First-principles data

formula  system  theory  remark  log10 of the reverse-reaction rate per second with zero-point vibrational energy correction, 125 °C  log10 of the reverse-reaction rate per second with zero-point vibrational energy correction, 400 °C
a regular Si-O bond near the interface of amorphous SiO2 on β-Ga2O3(-201)  1.7 Å into the amorphous SiO2 from interface 1, total charge 0, reaction: Si-O + H2O → Si-OH + H-O  r2SCAN + transition-state theory with a kT/h prefactor  one path at one site in one model; the bonds that change differ from those named; not checked against measurements  -2.0  4.3
Si•(O₂Si) dangling bond near the Si(110)/SiO2 boundary  1.4 Å into the amorphous SiO2 from interface 1, total charge 0, reaction: Si-F + H2O → Si-OH + HF  RPBE + transition-state theory with a kT/h prefactor  one path at one site in one model; a route with other bond changes is lower; the products have a lower arrangement; not checked against measurements  8.3  10.4
near-interface Si dangling bond backed by three Si, HfSiO4 on Si(001)  0.6 Å into the Si from interface 1, the upper (001) face of Si against HfSiO4, total charge +1, reaction: Si-H + H on an anion → bare Si + H2  HISS + transition-state theory with a kT/h prefactor  one path at one site in one model; the H2 is bound to the site; the same calculation in HSE06 missed its lab check  10.4  11.6
dangling bond on a silicon atom with two Si and one O nearest neighbors, in the vicinity of the HfO2/Si(001) interface  0.4 Å into the Si from interface 1, the upper (001) face of Si against HfO2, total charge 0, reaction: Si-H + NH3 → Si-NH2 + H2  r2SCAN+rVV10 + transition-state theory with a kT/h prefactor  one path at one site in one model; the products have a lower arrangement; not checked against measurements  -7.8  0.9
an In dangling bond (backed by two As and one O) near the interface of HfO2 on In-terminated InAs(001)  0.3 Å into the InAs from interface 1, the upper cation-terminated (001) face of InAs against HfO2, total charge 0, reaction: among the atoms of In• + HF, a step that breaks As-In and F-H and forms As-H  HISS + transition-state theory with a kT/h prefactor  one path at one site in one model; a more direct path may be much lower; not checked against measurements  2.0  6.7
threefold-coordinated Si atom with one dangling bond and three O neighbours, near the interface between SiO2 and Si0.5Ge0.5(001) strained to the Si lattice  3.6 Å into the amorphous SiO2 from interface 2, total charge 0, reaction: Si-F + H2O → Si-OH + HF  HSE06 + transition-state theory with a kT/h prefactor  one path at one site in one model; the products have a lower arrangement; not checked against measurements  6.6  9.4
near-interface Si dangling bond backed by three Si, Al2O3 on Si(001)  0.5 Å into the Si from interface 2, the lower (001) face of Si against Al2O3, total charge 0, reaction: among the atoms of Si-Cl + H2O, a step that breaks Si-Cl, Al-O and O-H and forms Si-O, Al-Cl and O-H  HSE06 + transition-state theory with a kT/h prefactor  one path at one site in one model; a more direct path may be much lower; more than one step, with one saddle converged; the products have a lower arrangement; not checked against measurements  -0.4  5.3
V_N near the SiO2/Al0.25Ga0.75N interface on the polar faces of Al0.25Ga0.75N  0.7 Å into the Al0.25Ga0.75N from interface 2, the N face, (000-1), of Al0.25Ga0.75N against SiO2, total charge +2, reaction: H in the N vacancy → the vacancy + H on a nearby anion  HSE06 + transition-state theory with a kT/h prefactor  one path at one site in one model; may include a change elsewhere in the stack; the products have a lower arrangement; not checked against measurements  -5.2  2.4
near-interface Ge dangling bond backed by three Ge, GeO2 on Ge(001)  1.5 Å into the Ge from interface 2, total charge 0, reaction: Ge-H + HF → Ge-F + H2  RPBE + transition-state theory with a kT/h prefactor  one path at one site in one model; not checked against measurements  -6.2  1.8
a Ge dangling bond (backed by two Si and one Ge) near the interface of SiO2 on relaxed Si0.75Ge0.25(001)  0.9 Å into the Si0.75Ge0.25 from interface 1, total charge 0, reaction: Ge• + HF → Ge-F + H  LC-ωPBE + transition-state theory with a kT/h prefactor  one path at one site in one model; the released atom ends up bonded, not free; the products have a lower arrangement; not checked against measurements  0.3  5.7
an O vacancy near the interface of Al2O3 on Al0.25Ga0.75N(0001)  2.7 Å into the amorphous Al2O3 from interface 1, the Ga face, (0001), of Al0.25Ga0.75N against Al2O3, total charge +2, reaction: H in the O vacancy + H on a nearby anion → the vacancy + H2  HISS + transition-state theory with a kT/h prefactor  one path at one site in one model; the products have a lower arrangement; not checked against measurements  5.7  8.9
Si dangling bond (back-bonded to two Ge and one Si) near the HfO2/SiO2/Si0.75Ge0.25(001) interface with Si0.75Ge0.25 strained to Si  0.6 Å into the Si0.75Ge0.25 from interface 4, the lower (001) face of Si0.75Ge0.25 against SiO2, total charge -1, reaction: Si-H → bare Si + H in a nearby bond  HSE06 + transition-state theory with a kT/h prefactor  one path at one site in one model; the bonds that change differ from those named; this method missed its lab check  8.2  10.3
intact Si–O bond near the interface between Si4O5N2 and Si(001)  1.4 Å into the amorphous Si4O5N2 from interface 1, total charge 0, reaction: among the atoms of Si-O + H2, a step that breaks H-H and forms Si-H and O-H  HSE06 + transition-state theory with a kT/h prefactor  one path at one site in one model; a more direct path may be much lower; the products have a lower arrangement; not checked against measurements  -0.6  5.2
O vacancy near the a-Al2O3/monolayer-WSe2 interface  1.7 Å into the amorphous Al2O3 from interface 1, total charge +2, reaction: H in the O vacancy + H on a nearby anion → the vacancy + H2  HSE06+D3(BJ) + transition-state theory with a kT/h prefactor  one path at one site in one model; the vacancy has moved by the end; may include a change elsewhere in the stack; a higher saddle may be missing; more than one step, with one saddle converged; not checked against measurements  -15.0  -3.3
an As dangling bond (backed by one Al, one Ga and one In) near the interface of Al2O3 on As-terminated In0.5Ga0.5As(001)  1.1 Å into the In0.5Ga0.5As from interface 1, the upper As-terminated (001) face of In0.5Ga0.5As against Al2O3, total charge 0, reaction: among the atoms of As-H + HF, a step that breaks As-H, Al-O and F-H and forms As-As, O-Al, O-Al, Al-O, Al-O and H-H  HSE06 + transition-state theory with a kT/h prefactor  one path at one site in one model; a more direct path may be much lower; an end point may not be fully relaxed; may include a change elsewhere in the stack; not checked against measurements  -5.7  2.1
Si dangling bond (backed by one Ge, one O and one Si) near the interface of HfO2/SiO2 on Si0.5Ge0.5(001) strained to Si  0.7 Å into the Si0.5Ge0.5 from interface 1, the upper (001) face of Si0.5Ge0.5 against SiO2, total charge +1, reaction: Si-H → bare Si + H in a nearby bond  HISS + transition-state theory with a kT/h prefactor  one path at one site in one model; the same calculation in HSE06 missed its lab check  1.7  6.5
normal Al-Sn bond close to the amorphous Al2O3/SnO(001) interface  0.7 Å into the SnO from interface 1, total charge 0, reaction: Al-Sn + HF → Al-F + H-Sn  r2SCAN+rVV10 + transition-state theory with a kT/h prefactor  one path at one site in one model; may include a change elsewhere in the stack; more than one step, with one saddle converged; the end differs between HSE06 and r2SCAN; not checked against measurements  -7.3  1.2
an O vacancy near the interface of Al2O3 on As-terminated GaAs(001)  5.9 Å into the amorphous Al2O3 from interface 1, the upper As-terminated (001) face of GaAs against Al2O3, total charge +1, reaction: H in the O vacancy → the vacancy + H on a nearby anion  r2SCAN + transition-state theory with a kT/h prefactor  one path at one site in one model; may include a change elsewhere in the stack; the products have a lower arrangement; not checked against measurements  4.7  8.3